Relaxed structures from a DFT study of Ta on Si's site at the 90° Shockley partial in Si (Fd-3m)

They can include metastable forms and reference structures, such as a clean host or a free molecule. Learned potentials proposed many of the starting structures, and made any amorphous part.

The defect in the dipole's cell (Si575Ta, charge -1), relaxed in r2SCAN:
576
Lattice="18.8602 -18.9094 0.0129 21.0645 18.9094 -0.0214 0 0 15.3992" pbc="T T T"
Si 19.636 -16.154 0.031
Si 21.824 -15.357 0.027
Si 15.076 -12.988 0.022
Si 21.732 -13.003 0.018
Si 17.297 -12.199 0.022
Si 23.915 -12.182 0.013
Si 10.555 -9.85 0.017
Si 17.266 -9.832 0.016
Si 23.881 -9.846 0.007
Si 19.491 -9.05 0.013
Si 19.523 -6.689 0.011
Si 28.292 -6.035 0.002
Si 8.256 -5.883 0.014
Si 15.074 -5.888 0.007
Si 21.751 -5.901 0.006
Si 34.75 -3.576 0.034
Si 8.181 -3.51 0.004
Si 15.172 -3.524 0.005
Si 21.863 -3.541 0.006
Si 30.464 -2.993 0.005
Si 3.67 -2.76 0.029
Si 17.447 -2.751 0.004
Si 24.098 -2.753 -0.002
Si 17.751 -0.402 0.013
Si 1.076 0.394 0.05
Si 19.993 0.398 -0.003
Si 20.274 2.748 0.006
Si 34.013 2.726 0.032
Si 7.342 2.786 0.006
Si 13.751 2.893 0.017
Si 22.529 3.536 0.008
Si 29.361 3.461 0.001
Si 15.96 3.607 0.006
Si 36.225 3.553 0.014
Si 16.019 5.943 0.007
Si 22.627 5.896 0.004
Si 29.373 5.85 -0.008
Si 18.229 6.715 0.003
Si 24.874 6.667 0.008
Si 31.624 6.664 0.003
Si 24.896 9.037 0.005
Si 18.244 9.063 0.007
Si 13.843 9.831 0.016
Si 27.131 9.824 0.016
Si 20.453 9.852 0.002
Si 13.806 12.166 0.043
Si 20.411 12.209 0.005
Si 27.1 12.201 0.006
Si 15.987 12.984 0.011
Si 22.623 12.994 0.002
Si 22.524 15.353 0.006
Si 18.061 16.154 0.016
Si 3.342 -0.401 0.093
Si 36.576 -0.399 0.054
Si 7.629 0.424 0.079
Si 34.301 0.352 0.109
Si 30.41 -0.694 0.158
Si 13.353 0.612 0.264
Si 11.139 0.615 1.258
Si 11.72 -3.422 1.81
Si 10.583 2.865 1.762
Si 18.424 -12.987 1.947
Si 25.024 -12.967 1.925
Si 13.943 -12.197 1.948
Si 20.631 -12.201 1.942
Si 13.917 -9.821 1.935
Si 20.597 -9.845 1.936
Si 27.182 -9.829 1.904
Si 22.803 -9.05 1.934
Si 29.402 -9.108 1.924
Si 9.434 -9.039 1.947
Si 16.152 -9.037 1.944
Si 29.386 -6.792 1.927
Si 16.178 -6.667 1.943
Si 22.832 -6.7 1.931
Si 9.434 -6.635 1.934
Si 18.423 -5.896 1.937
Si 25.046 -5.925 1.92
Si 11.687 -5.821 1.873
Si 25.144 -3.575 1.919
Si 18.528 -3.535 1.939
Si 27.36 -2.822 1.936
Si 14.059 -2.699 1.909
Si 20.779 -2.747 1.927
Si 27.983 -0.531 1.914
Si 21.065 -0.397 1.915
Si 23.343 0.377 1.865
Si 37.695 0.408 1.941
Si 23.646 2.727 1.917
Si 4.075 2.756 1.942
Si 16.976 2.757 1.935
Si 30.562 2.815 1.925
Si 19.203 3.548 1.931
Si 25.949 3.463 1.912
Si 6.227 3.601 1.91
Si 12.717 3.728 1.921
Si 26.004 5.845 1.917
Si 19.302 5.904 1.928
Si 32.781 5.896 1.934
Si 12.738 6.035 1.928
Si 28.265 6.613 1.949
Si 14.951 6.744 1.931
Si 21.528 6.695 1.926
Si 8.342 6.759 1.862
Si 28.274 9.018 1.938
Si 14.948 9.073 1.938
Si 21.555 9.057 1.927
Si 23.782 9.841 1.927
Si 17.146 9.86 1.928
Si 17.1 12.206 1.93
Si 23.75 12.208 1.929
Si 19.294 12.998 1.928
Si 25.974 13.007 1.93
Si 19.188 15.351 1.928
Si 21.38 16.144 1.927
Si 21.067 18.504 1.939
Si 16.322 -16.139 1.958
Si 18.523 -15.344 1.956
Si 31.56 -5.97 1.985
Si 31.504 -3.63 1.999
Si 4.827 -3.536 1.956
Si 33.649 -2.772 1.955
Si 7.052 -2.708 1.962
Si 33.04 -0.476 1.992
Si 14.535 -0.372 2.01
Si 4.474 0.41 2.013
Si 16.754 0.403 1.96
Si 32.849 3.525 1.954
Si 6.788 -0.342 2.114
Ta 30.497 0.327 2.318
Si 11.237 -0.342 3.467
Si 26.635 0.289 3.707
Si 9.472 3.679 3.698
Si 26.09 -9.074 3.837
Si 26.093 -6.746 3.846
Si 12.793 -6.625 3.83
Si 21.858 -3.548 3.847
Si 24.086 -2.763 3.837
Si 10.657 -2.648 3.757
Si 24.374 -0.414 3.795
Si 34.352 0.373 3.781
Si 13.692 2.782 3.826
Si 22.54 3.533 3.838
Si 22.638 5.898 3.843
Si 9.453 6.003 3.764
Si 18.211 6.694 3.85
Si 24.888 6.671 3.837
Si 11.646 6.768 3.85
Si 18.233 9.046 3.848
Si 24.914 9.05 3.844
Si 27.144 12.249 3.849
Si 18.081 16.159 3.85
Si 19.646 -16.146 3.882
Si 21.833 -15.345 3.878
Si 15.084 -12.99 3.872
Si 21.736 -12.994 3.867
Si 17.303 -12.2 3.873
Si 23.928 -12.198 3.86
Si 10.549 -9.863 3.871
Si 23.891 -9.855 3.855
Si 17.271 -9.837 3.865
Si 19.494 -9.054 3.862
Si 12.78 -9.023 3.854
Si 19.526 -6.695 3.857
Si 28.309 -6.042 3.852
Si 15.056 -5.864 3.866
Si 21.749 -5.903 3.853
Si 8.319 -5.803 3.868
Si 28.327 -3.737 3.852
Si 34.771 -3.572 3.863
Si 15.13 -3.489 3.871
Si 8.306 -3.388 3.859
Si 3.645 -2.767 3.872
Si 17.425 -2.74 3.865
Si 3.325 -0.407 3.882
Si 17.73 -0.391 3.92
Si 36.624 -0.39 3.854
Si 1.091 0.403 3.864
Si 13.436 0.425 3.902
Si 20.002 0.397 3.867
Si 27.034 2.636 3.852
Si 20.285 2.748 3.851
Si 34.026 2.734 3.869
Si 7.298 2.889 3.861
Si 29.381 3.345 3.937
Si 15.908 3.556 3.854
Si 36.237 3.554 3.863
Si 29.381 5.775 3.891
Si 15.996 5.908 3.853
Si 31.619 6.645 3.864
Si 11.639 9.087 3.854
Si 13.848 9.839 3.862
Si 20.443 9.841 3.851
Si 27.153 9.854 3.851
Si 13.819 12.17 3.877
Si 20.403 12.198 3.851
Si 15.999 12.989 3.855
Si 22.612 12.985 3.851
Si 22.507 15.343 3.85
Si 30.441 -2.807 3.957
Si 7.703 0.599 4.13
Si 29.864 -0.583 4.616
Si 9.907 0.604 5.129
Si 27.667 -0.625 5.576
Si 10.45 2.847 5.63
Si 11.708 -3.431 5.743
Si 23.335 0.391 5.735
Si 25.909 3.497 5.75
Si 8.36 6.744 5.713
Si 16.317 -16.145 5.813
Si 18.52 -15.351 5.811
Si 18.422 -12.993 5.8
Si 25.026 -12.948 5.798
Si 13.946 -12.199 5.794
Si 20.628 -12.207 5.795
Si 20.59 -9.852 5.789
Si 13.918 -9.825 5.777
Si 27.197 -9.832 5.756
Si 22.796 -9.063 5.78
Si 29.403 -9.068 5.789
Si 9.429 -9.043 5.794
Si 16.153 -9.042 5.787
Si 16.182 -6.676 5.781
Si 22.814 -6.719 5.78
Si 29.4 -6.747 5.794
Si 9.431 -6.642 5.791
Si 25.022 -5.952 5.771
Si 31.593 -5.97 5.817
Si 18.427 -5.902 5.781
Si 11.679 -5.827 5.768
Si 4.811 -3.553 5.787
Si 25.083 -3.619 5.772
Si 31.567 -3.638 5.833
Si 18.536 -3.543 5.777
Si 27.288 -2.911 5.761
Si 33.703 -2.775 5.794
Si 7.021 -2.71 5.776
Si 14.018 -2.693 5.819
Si 20.787 -2.75 5.771
Si 21.086 -0.401 5.774
Si 33.447 -0.407 5.771
Si 4.314 0.405 5.834
Si 16.597 0.409 5.844
Si 37.733 0.408 5.768
Si 23.625 2.741 5.766
Si 4.081 2.77 5.791
Si 16.964 2.751 5.78
Si 19.199 3.54 5.772
Si 32.87 3.516 5.808
Si 6.238 3.626 5.805
Si 12.664 3.58 5.754
Si 12.708 5.924 5.759
Si 19.301 5.901 5.773
Si 25.988 5.87 5.766
Si 32.79 5.888 5.787
Si 28.244 6.643 5.783
Si 14.917 6.702 5.775
Si 21.53 6.686 5.769
Si 14.932 9.045 5.781
Si 21.555 9.047 5.772
Si 28.263 9.036 5.777
Si 17.139 9.83 5.771
Si 23.782 9.828 5.771
Si 17.105 12.176 5.766
Si 23.745 12.195 5.771
Si 19.296 12.991 5.775
Si 25.967 12.991 5.772
Si 19.197 15.348 5.772
Si 21.39 16.146 5.778
Si 21.122 18.513 5.783
Si 6.523 -0.375 5.89
Si 14.273 -0.333 5.947
Si 30.659 2.654 5.889
Si 31.252 0.342 6.215
Si 9.81 -0.374 7.317
Si 26.723 0.325 7.544
Si 10.404 -2.681 7.601
Si 24.423 -0.411 7.638
Si 9.467 3.67 7.589
Si 9.445 5.993 7.64
Si 19.65 -16.148 7.735
Si 21.836 -15.349 7.73
Si 15.076 -12.993 7.725
Si 21.743 -12.992 7.72
Si 17.296 -12.2 7.725
Si 23.927 -12.164 7.715
Si 10.549 -9.861 7.721
Si 17.264 -9.835 7.717
Si 23.901 -9.823 7.708
Si 19.488 -9.052 7.713
Si 12.785 -9.048 7.703
Si 26.108 -9.043 7.682
Si 12.814 -6.663 7.679
Si 19.518 -6.691 7.711
Si 26.127 -6.704 7.693
Si 8.254 -5.882 7.714
Si 15.07 -5.892 7.707
Si 21.744 -5.903 7.705
Si 28.34 -5.938 7.712
Si 28.386 -3.593 7.715
Si 34.8 -3.627 7.693
Si 8.179 -3.509 7.704
Si 15.17 -3.526 7.704
Si 21.847 -3.544 7.704
Si 3.67 -2.76 7.727
Si 17.445 -2.752 7.702
Si 24.079 -2.758 7.691
Si 17.754 -0.403 7.709
Si 36.724 -0.405 7.707
Si 19.998 0.398 7.685
Si 34.511 0.366 7.682
Si 20.274 2.749 7.7
Si 27.026 2.683 7.662
Si 34.023 2.707 7.737
Si 7.341 2.787 7.706
Si 13.753 2.891 7.714
Si 29.337 3.43 7.724
Si 22.528 3.535 7.693
Si 15.962 3.606 7.702
Si 36.231 3.552 7.724
Si 29.363 5.826 7.708
Si 16.02 5.942 7.699
Si 22.626 5.896 7.698
Si 31.61 6.647 7.705
Si 11.65 6.734 7.678
Si 18.23 6.715 7.699
Si 24.874 6.663 7.696
Si 24.894 9.034 7.7
Si 11.646 9.055 7.682
Si 18.245 9.064 7.7
Si 13.848 9.829 7.707
Si 20.455 9.849 7.698
Si 27.129 9.821 7.705
Si 13.82 12.164 7.727
Si 20.414 12.205 7.7
Si 27.098 12.2 7.701
Si 16.014 12.948 7.692
Si 22.625 12.991 7.7
Si 22.525 15.35 7.703
Si 18.097 16.138 7.702
Si 30.598 -2.845 7.813
Si 3.354 -0.399 7.8
Si 1.098 0.399 7.763
Si 7.624 0.424 7.781
Si 13.356 0.61 7.963
Si 31.161 -0.616 8.379
Si 11.141 0.613 8.955
Si 33.333 -0.604 9.447
Si 11.72 -3.421 9.509
Si 10.585 2.863 9.46
Si 18.426 -12.989 9.647
Si 25.026 -12.966 9.625
Si 13.897 -12.253 9.646
Si 20.632 -12.199 9.642
Si 13.893 -9.86 9.635
Si 20.598 -9.843 9.635
Si 27.186 -9.829 9.602
Si 16.132 -9.061 9.643
Si 29.405 -9.109 9.617
Si 9.43 -9.036 9.645
Si 22.805 -9.046 9.633
Si 29.397 -6.791 9.618
Si 16.165 -6.684 9.643
Si 22.831 -6.695 9.628
Si 9.433 -6.633 9.633
Si 18.411 -5.906 9.637
Si 25.045 -5.915 9.617
Si 11.686 -5.82 9.572
Si 25.131 -3.563 9.616
Si 18.516 -3.541 9.638
Si 33.743 -2.9 9.642
Si 20.765 -2.751 9.626
Si 27.347 -2.796 9.636
Si 14.06 -2.698 9.609
Si 21.047 -0.398 9.617
Si 27.574 -0.435 9.568
Si 23.315 0.388 9.571
Si 23.627 2.737 9.616
Si 4.078 2.756 9.645
Si 16.979 2.759 9.633
Si 32.733 3.383 9.643
Si 19.208 3.548 9.631
Si 25.921 3.482 9.613
Si 6.229 3.601 9.611
Si 12.719 3.725 9.618
Si 32.721 5.801 9.628
Si 19.302 5.906 9.627
Si 25.992 5.86 9.619
Si 12.742 6.03 9.624
Si 28.251 6.634 9.644
Si 14.955 6.736 9.624
Si 21.53 6.693 9.626
Si 8.344 6.759 9.561
Si 28.265 9.032 9.632
Si 14.956 9.062 9.627
Si 21.554 9.055 9.628
Si 23.782 9.837 9.627
Si 17.152 9.851 9.628
Si 17.11 12.195 9.631
Si 23.748 12.205 9.63
Si 19.303 12.99 9.629
Si 25.971 13.006 9.628
Si 19.199 15.341 9.63
Si 21.386 16.141 9.629
Si 16.329 -16.145 9.66
Si 18.528 -15.345 9.658
Si 31.59 -6.028 9.694
Si 31.573 -3.708 9.731
Si 4.822 -3.537 9.656
Si 7.048 -2.708 9.663
Si 14.541 -0.371 9.71
Si 4.47 0.409 9.725
Si 16.762 0.404 9.66
Si 37.71 0.403 9.656
Si 30.377 2.65 9.708
Si 21.079 18.502 9.651
Si 6.785 -0.342 9.819
Si 29.764 0.347 9.935
Si 11.239 -0.341 11.165
Si 9.473 3.674 11.396
Si 26.085 -9.081 11.533
Si 26.084 -6.754 11.54
Si 12.793 -6.627 11.528
Si 28.299 -6.059 11.535
Si 28.316 -3.753 11.535
Si 21.843 -3.55 11.545
Si 24.067 -2.762 11.536
Si 10.657 -2.646 11.456
Si 24.305 -0.408 11.529
Si 36.56 -0.412 11.528
Si 26.531 0.35 11.501
Si 34.256 0.337 11.463
Si 33.988 2.706 11.546
Si 13.694 2.782 11.526
Si 36.211 3.533 11.549
Si 22.635 5.899 11.549
Si 9.453 5.997 11.461
Si 24.885 6.672 11.548
Si 11.647 6.758 11.545
Si 11.64 9.074 11.546
Si 24.911 9.052 11.549
Si 27.147 9.865 11.549
Si 27.14 12.255 11.547
Si 19.645 -16.151 11.585
Si 21.831 -15.349 11.579
Si 15.066 -13.01 11.566
Si 21.733 -12.998 11.567
Si 17.289 -12.213 11.568
Si 23.925 -12.202 11.558
Si 10.548 -9.865 11.565
Si 23.887 -9.86 11.553
Si 17.263 -9.848 11.562
Si 19.487 -9.061 11.559
Si 12.777 -9.026 11.55
Si 19.519 -6.701 11.555
Si 15.055 -5.866 11.566
Si 21.741 -5.907 11.551
Si 8.318 -5.8 11.567
Si 34.798 -3.609 11.599
Si 15.13 -3.489 11.571
Si 8.306 -3.387 11.559
Si 30.452 -2.892 11.642
Si 3.642 -2.77 11.576
Si 17.424 -2.739 11.567
Si 3.312 -0.411 11.595
Si 17.735 -0.39 11.625
Si 1.07 0.396 11.59
Si 13.439 0.426 11.601
Si 20.01 0.397 11.581
Si 20.285 2.75 11.556
Si 26.991 2.686 11.574
Si 7.299 2.885 11.561
Si 29.318 3.439 11.649
Si 22.541 3.534 11.55
Si 15.911 3.556 11.554
Si 29.355 5.834 11.598
Si 15.998 5.909 11.554
Si 31.609 6.641 11.557
Si 18.212 6.695 11.553
Si 18.232 9.049 11.556
Si 13.859 9.798 11.561
Si 20.443 9.841 11.555
Si 13.841 12.115 11.58
Si 20.401 12.198 11.559
Si 16.01 12.958 11.568
Si 22.611 12.983 11.555
Si 22.503 15.341 11.557
Si 18.092 16.147 11.556
Si 7.706 0.596 11.831
Si 29.877 -0.637 12.075
Si 9.911 0.604 12.829
Si 27.737 -0.635 13.247
Si 10.451 2.847 13.33
Si 11.71 -3.429 13.442
Si 27.285 -2.92 13.44
Si 8.356 6.733 13.41
Si 16.294 -16.154 13.504
Si 18.504 -15.362 13.504
Si 18.412 -13.001 13.496
Si 25.021 -12.955 13.496
Si 13.944 -12.2 13.489
Si 20.62 -12.213 13.492
Si 20.585 -9.857 13.486
Si 13.918 -9.824 13.474
Si 27.189 -9.846 13.452
Si 22.791 -9.068 13.477
Si 29.397 -9.092 13.478
Si 9.43 -9.039 13.49
Si 16.153 -9.043 13.485
Si 29.385 -6.776 13.477
Si 16.183 -6.676 13.48
Si 22.81 -6.72 13.475
Si 9.432 -6.64 13.488
Si 25.018 -5.953 13.464
Si 31.593 -6.039 13.502
Si 18.428 -5.902 13.481
Si 11.681 -5.825 13.465
Si 31.556 -3.727 13.501
Si 4.811 -3.555 13.489
Si 25.075 -3.614 13.462
Si 18.538 -3.543 13.479
Si 33.667 -2.792 13.499
Si 7.021 -2.711 13.477
Si 14.019 -2.691 13.519
Si 20.789 -2.749 13.479
Si 21.093 -0.4 13.498
Si 33.388 -0.428 13.497
Si 4.315 0.402 13.535
Si 16.597 0.411 13.546
Si 23.345 0.39 13.496
Si 37.617 0.387 13.491
Si 23.625 2.742 13.485
Si 30.633 2.698 13.536
Si 4.078 2.766 13.491
Si 16.963 2.753 13.483
Si 19.2 3.541 13.477
Si 25.907 3.5 13.499
Si 32.861 3.518 13.494
Si 6.236 3.621 13.504
Si 12.665 3.581 13.454
Si 12.708 5.925 13.459
Si 19.3 5.901 13.477
Si 25.987 5.875 13.484
Si 32.788 5.891 13.478
Si 14.919 6.696 13.481
Si 21.529 6.687 13.475
Si 28.231 6.682 13.492
Si 14.934 9.036 13.493
Si 21.554 9.048 13.477
Si 28.256 9.061 13.479
Si 17.136 9.833 13.484
Si 23.781 9.829 13.476
Si 17.098 12.181 13.495
Si 23.745 12.196 13.475
Si 19.288 12.997 13.484
Si 25.967 12.99 13.475
Si 19.187 15.356 13.492
Si 21.381 16.147 13.487
Si 21.048 18.507 13.492
Si 6.525 -0.377 13.591
Si 14.273 -0.331 13.647
Si 31.188 0.381 13.652
Si 9.814 -0.375 15.015
Si 10.406 -2.682 15.301
Si 26.9 0.259 15.341
Si 9.467 3.671 15.289
Si 9.443 5.993 15.34
Si 26.085 -9.08 15.378
Si 12.792 -9.039 15.4
Si 26.084 -6.753 15.388
Si 12.817 -6.656 15.376
Si 28.284 -3.723 15.394
Si 24.52 -0.416 15.366
Si 27.075 2.645 15.38
Si 11.648 6.735 15.379
Si 11.64 9.057 15.384
